First-principles data

Q: What does DD-PBE0 on HSE06 geometries give for the N(O)–Zn(Ga) center in InGaZnO₄ in P2/m (Ga and Zn ordered in rows, charge +1, spin 1/2, on the O site with 2 Ga and 2 Zn at a mean 1.99 Å, about Cs symmetry, nucleus: In with 5 O at 2.10 to 2.17 Å, 4.1 Å from the atom with the most spin, mean of 2 alike) (remark: this charge is never the stable one; the isotropic part lacks core polarization)?
A: The isotropic part of the ¹¹⁵In hyperfine interaction is -6.53 MHz and the b(¹¹⁵In) (A∥ = a + 2b) is 0.65 MHz.

Q: What does DD-PBE0 on HSE06 geometries give for S on O's site in bixbyite In2O3 in Ia-3 (charge +3, spin 1/2, about C1 symmetry, nucleus: In with 5 O at 2.07 to 2.20 Å and 1 S at 2.61 Å, 2.61 Å from the atom with the most spin) (remark: this charge is never the stable one; the isotropic part lacks core polarization)?
A: The isotropic part of the ¹¹⁵In hyperfine interaction is -71.4 MHz and the b(¹¹⁵In) (A∥ = a + 2b) is -1.49 MHz.